r²SCAN+D4 gives ZnAl2O4 spinel in Fd-3m a mean electronic dielectric constant ε_∞ of 3.216, a static refractive index n(0) averaged over directions of 1.793 and an optical birefringence (extraordinary minus ordinary) of 0.000. Measurements on ZnAl2O4 (Fd-3m) find a refractive index of 1.8 (gahnite, at 589 nm, approximate value).
PBEsol predicts that AlGaIn3N5 in R3m (remark: without LO-TO splitting) has a highest optical phonon frequency at Γ of 759 cm-1.
PBEsol predicts that InCu2Ba2 in Immm has a near-Fermi-level density of states (DOS, window half-width ≈ 0.2 eV) of 0.662 states/eV per atom, a Hill shear modulus of 15.68 GPa, an aggregate Young's modulus Y (VRH) of 41.23 GPa, a Voigt-Reuss-Hill Poisson ratio ν_VRH of 0.315, a longitudinal sound velocity v_l (polycrystalline) of 3.001 km s⁻¹ and a polycrystalline transverse sound velocity of 1.560 km s⁻¹.
DD-r²SCANH gives CuInSnTe3Se in P1 a calculated lowest direct band-gap energy E_dir of 0.990 eV.
EAM (force field) gives L12 TaCo3 in Pm-3m (+1.6% biaxial strain in the (111) plane) a ΔE vs. the undeformed cell of 7.672 meV/atom and a mean biaxial stress (tension positive) of 6.043 GPa.
CAM-B3LYP+SOC predicts that HfNa2TeO6 in R-3 has a calculated lowest direct band-gap energy E_dir of 8.394 eV, a Hill shear modulus of 87.78 GPa, an aggregate Young's modulus Y (VRH) of 221.2 GPa, an elastic constant C11 of 294.9 GPa, an elastic constant C12 of 77.94 GPa and an elastic constant C13 of 94.66 GPa.
HSE06 gives InSb2O4Br in P4/mmm a Debye characteristic temperature from elastic data of 328.6 K.
r²SCAN+D3(BJ) predicts that VBr2 in P-3m1 has a mean atomic volume of 25.6 Å^3/atom.
PET-MAD-S 1.6+D3(BJ) (machine-learned potential) predicts that CdBeSe2 in P-4m2 (+1% equibiaxial strain in (001)) has a mean atomic volume of 22.3 Å^3/atom.
r2SCAN predicts that ordered Rb0.5Cs0.5Br in R-3m has an E_form of -2.10 eV per atom.
rVV10 gives Lu2YF3Br6 in C2/m (-1% strain applied along the [001] axis) a mean atomic volume of 27.6 Å^3/atom.
SevenNet-l3i5 (machine-learned potential) predicts that Sc3MgO in Pm-3m has a bulk modulus K of 101 GPa.
PBEsol predicts that β-Y2Si2O7 in C2/m (+1.5% biaxial strain in the (100) plane, other dimensions held) has a lowest zone-center optical phonon frequency (negative if imaginary) of 113.6 cm-1, a mean electronic dielectric constant ε_∞ of 3.272 and a static refractive index n(0) averaged over directions of 1.809. When unstrained Y2Si2O7 (phase not stated) is measured, the refractive index is 1.731 (at 589 nm, least principal value).
BEEF-vdW gives IrMo2Si3 in P4/mmm a lowest zone-center optical phonon frequency (negative if imaginary) of 48.62 cm-1.
HSE06+D3 gives TiSeHI in Cm a lattice parameter a of 3.478 angstrom, a lattice parameter c of 20.98 angstrom, a crystallographic density D_x of 5.775 g/cm³, an average nearest-neighbour interatomic distance of 2.341 angstrom and an average distance from Ti to its 3 nearest neighbors of 2.010 angstrom.
PBEsol gives HgRu3SiGe in I4/mmm a mean atomic volume of 14.1 Å^3/atom.